Simulation summary

Formula & Space group & System & Functional & Remark & Result \\
\hline
hafnia & Pca2₁ & complex of Sr at the Hf position and C at the O position, in its lowest form at each charge & DD-r2SCAN & not checked against measurements & ε(1+/0) − Ev 3.82 eV; pressure coefficient of the energy separation from the VBM up to the (+1/0) level -8 meV/GPa; pressure coefficient of the (+1/0) transition level relative to the conduction band, as depth below the CBM 19 meV/GPa \\
4H-SiC & P63mc & Cl on C's site next to vanadium (V, which isn't a vacancy) on Si's site, on the quasi-cubic site of C and the quasi-cubic site of Si, net spin 3 μB at charge +1 and 2 μB at charge 0 & DD-r2SCAN & the spin is unsure; such barriers missed their lab check, and real ones can be far lower & electron capture barrier from Marcus theory (initial charge state +1) 0.03 eV \\